When the aqueous Hf(OH)3-OHf(OH)3 + H2SO4 reaction (Hf–O cleavage, HfO2 cluster model) (3 additional explicit water molecules, 1 M preassociated etchant, incoming ligand binds to the metal first) is calculated with PBE0-D3(BJ)/SMD//B3LYP-D4 (remark: this method missed its lab check; includes the metal's uptake of water; the metal may hold too few waters; forms with a further bridge, which can be much lower, were left out), the relative Gibbs energy of the pre-reactive complex (25 °C, separated reactants as zero) is -120.1 kJ mol⁻¹, the G_rel of the 1st TS (forming Hf–O bond, 25 °C, zero at separated reactants) is -93.8 kJ mol⁻¹, the G_rel of the 1st intermediate (intact bond, new metal-bound group other than H2O, T = 25 °C, referenced to separated reactants) is -150.4 kJ mol⁻¹, the Gibbs energy of the 2nd intermediate with respect to the infinitely separated reactants at 25 °C (bond retained, new group other than water coordinated to the metal) is -105.9 kJ mol⁻¹, the Gibbs free energy of TS3 (Hf-O bond cleavage) relative to the separated reactants at 25 °C is -99.2 kJ mol⁻¹ and the Gibbs free energy of the product complex relative to the separated reactants at 25 °C is -134.2 kJ mol⁻¹.
When the reaction cyclo[CH(SiI3)CHCHCHCH]* → (Cp)* + SiI3* on Ni-terminated δ-Ni2Si(100) (axes b < a < c) is calculated with harmonic transition-state theory on rev-vdW-DF2 (remark: this method missed its lab check on barriers), the 200 °C forward rate constant, log10(k/s⁻¹) is 7.6, the 300 °C forward rate constant, log10(k/s⁻¹) is 8.7, the 400 °C forward rate constant, log10(k/s⁻¹) is 9.5, the base-10 logarithm of the per-site reverse rate constant in s⁻¹ at 300 °C and unit coverages is -5.3 and the log10 of the reaction probability per gas-surface collision at 300 °C is 0.0.
We ran HSE06 on Sn on In's site with added H near the interface of amorphous Al2O3 on amorphous In3GaZn2O8 (6.6 Å into the amorphous In3GaZn2O8 from interface 1) (remark: one site in one model; shallow levels aren't counted) and found that its Fermi-level-independent charge state in the band gap of amorphous In3GaZn2O8 is 2 e.
We ran ωB97X-D3(BJ) on gaseous GeO2 (name: germanium dioxide) and found that its q_Hirshfeld(Ge) is 0.77 e and its Hirshfeld partial charge on each oxygen atom is -0.39 e.